Computed values

[PBE+D3] CaCd2As2 (space group P-3m1): lowest optical phonon frequency at Γ (imaginary shown as negative) = 69.49 cm-1
[HSE06@PBE] Mg2SSe (space group P3m1), at 4 GPa: calculated minimum direct energy gap = 4.007 eV
[HSE06] Sc2AlN3 (space group Immm): calculated bandgap energy = 1.57 eV
[r²SCAN] GaSbSeTe2, sheet (remark: doubtful): VBM depth below vacuum = 5.40 eV
[PBEsol] SnS2 (space group I4/m), -1.5% uniaxial strain along [001]: hole effective mass (harmonic mean over directions) = 0.661 mₑ, strain energy per atom = 1.557 meV/atom, uniaxial tensile stress (negative in compression) = -1.245 GPa
[PBE] PX-phase PbTiO3, biaxially strained by -2.25% in the (110) plane: CBM effective mass = 1.17 mₑ
[PBE] In2Sb2SeTe5, sheet (remark: doubtful: it includes the strain energy of another functional's geometry): heat of formation = -0.19 eV/atom
[PBE] ordered NiGe0.5Si0.5 (space group P2_1/m), uniaxial strain ε = +1% along [010]: largest Si–ligand distance in the first coordination shell = 2.418 Å, average strain perpendicular to the loading direction = -0.405 %
[PBEsol] ordered Sn0.1Ge0.6Si0.3 (space group Cm): heat of formation = 0.04 eV/atom
[PET-OMAD-S (machine-learned potential)] ZrAgTeSe (space group R3m), under 6 GPa: average volume per atom = 21.2 Å³/atom
[PBEsol] FeB (space group Pnma), uniaxial strain ε = -1% along [001]: largest Fe–ligand distance in the first coordination shell = 2.125 Å, average strain perpendicular to the loading direction = 0.310 %
[PET-OMat-S (machine-learned potential)] MgHgBe3S5 (space group R3m): heat of formation = -0.82 eV/atom
[PBE+U] AgFeInF6 (space group P321): maximum spin magnetic moment on a single atom = 3.790 μ_B
[MACE-MPA-0 (machine-learned potential)] NaSn3 (space group Pm-3m), uniaxial strain ε = -2.4% along [001] (remark: without LO-TO splitting): highest optical phonon frequency at Γ = 155 cm-1
[MACE-MPA-0 (machine-learned potential)] Pd6GeSi2 (space group P-6), uniaxial strain ε = -1% along [0001]: average volume per atom = 14.8 Å³/atom
[MACE-MPA-0 (machine-learned potential)] ordered Mg0.5Zn0.5SiO3 (space group Cm): average volume per atom = 10.9 Å³/atom